PBEsol ΔSCF on r²SCAN+rVV10 geometries gives a surface Rh atom (bonded to 9 Rh, and to F of the adsorbate; level with the adsorbate-free surface's top heavy atom; one of 6 alike) beside the adsorbed product of the step WF5* → WF4* + F* (earlier: WF6 dissociates at its bond to F) on bare Rh(111) (coverage 1.01 per nm²) (remark: its lab check passed, but had no case like this; the product may have lower forms) a Rh 3d5/2 core-level binding energy (CLBE, Fermi-level reference, aligned to one measured peak) of 306.86 eV and a Rh 3d5/2 core-level shift with respect to the substrate line of -0.35 eV.